First-principles data

tetragonal Pd$_2$PtZn (P4/mmm) by DFT (r2SCAN) → phonon resistivity ρ$_{ph}$ perpendicular to c at T = 300 K 14.37 μΩ cm, ρ$_{ph}$(300 K) along c 12.87 μΩ cm, electron-phonon coupling strength λ 0.472, electron mean free path at 300 K 6.617 nm
rhombohedral ZrHfN$_2$ (R$\bar{3}$m) by DFT-PBEsol → phonon resistivity ρ$_{ph}$ perpendicular to c at T = 300 K 12.01 μΩ cm, ρ$_{ph}$(300 K) along c 14.07 μΩ cm, electron-phonon coupling strength λ 0.682, electron mean free path at 300 K 5.914 nm
TaPt (P4/nmm) by DFT (r2SCAN) → phonon resistivity ρ$_{ph}$ perpendicular to c at T = 300 K 11.68 μΩ cm, ρ$_{ph}$(300 K) along c 26.22 μΩ cm, electron-phonon coupling strength λ 0.367, electron mean free path at 300 K 9.281 nm
Ru2CuAl3 (P3m1), on the lattice of Ag2CuAl3 by DFT (r2SCAN) → phonon resistivity ρ$_{ph}$ perpendicular to c at T = 300 K 72.05 μΩ cm, ρ$_{ph}$(300 K) along c 447.1 μΩ cm, electron-phonon coupling strength λ 1.102, electron mean free path at 300 K 2.348 nm
tetragonal Pd$_2$PtHf (P4/mmm) by DFT (r2SCAN) → phonon resistivity ρ$_{ph}$ perpendicular to c at T = 300 K 10.53 μΩ cm, ρ$_{ph}$(300 K) along c 10.22 μΩ cm, electron-phonon coupling strength λ 0.050, electron mean free path at 300 K 66.58 nm
hexagonal ZrHf$_3$C$_2$N$_2$ (P$\bar{6}$m2) by DFT-PBEsol → phonon resistivity ρ$_{ph}$ perpendicular to c at T = 300 K 29.93 μΩ cm, ρ$_{ph}$(300 K) along c 18.33 μΩ cm, electron-phonon coupling strength λ 0.379, electron mean free path at 300 K 8.014 nm
tetragonal Pd$_5$YSi (P4/mmm) by DFT (r2SCAN) → phonon resistivity ρ$_{ph}$ perpendicular to c at T = 300 K 5.681 μΩ cm, ρ$_{ph}$(300 K) along c 7.418 μΩ cm, electron-phonon coupling strength λ 0.080, electron mean free path at 300 K 46.69 nm
NbIrP (P-62m), on the lattice of ZrIrP by DFT (r2SCAN) (remark: doubtful) → phonon resistivity ρ$_{ph}$ perpendicular to c at T = 300 K 272.3 μΩ cm, ρ$_{ph}$(300 K) along c 163.7 μΩ cm, electron-phonon coupling strength λ 0.837, electron mean free path at 300 K 1.770 nm
tetragonal InTa$_3$ (P4/mmm), +0.8% uniaxial strain along [001] by DFT (r2SCAN) → phonon resistivity ρ$_{ph}$ perpendicular to c at T = 300 K 23.02 μΩ cm, ρ$_{ph}$(300 K) along c 50.48 μΩ cm, electron-phonon coupling strength λ 0.347, electron mean free path at 300 K 6.358 nm
trigonal WVNb (P3m1) by DFT (r2SCAN) → phonon resistivity ρ$_{ph}$ perpendicular to c at T = 300 K 16.39 μΩ cm, ρ$_{ph}$(300 K) along c 16.27 μΩ cm, electron-phonon coupling strength λ 0.747, electron mean free path at 300 K 4.410 nm
tetragonal ZnAgMg$_6$ (I4/mmm) by DFT (r2SCAN) → phonon resistivity ρ$_{ph}$ perpendicular to c at T = 300 K 7.016 μΩ cm, ρ$_{ph}$(300 K) along c 8.212 μΩ cm, electron-phonon coupling strength λ 0.351, electron mean free path at 300 K 15.55 nm
rhombohedral InAg$_2$ (R3m) by DFT (r2SCAN) → phonon resistivity ρ$_{ph}$ perpendicular to c at T = 300 K 7.696 μΩ cm, ρ$_{ph}$(300 K) along c 7.455 μΩ cm, electron-phonon coupling strength λ 0.431, electron mean free path at 300 K 13.48 nm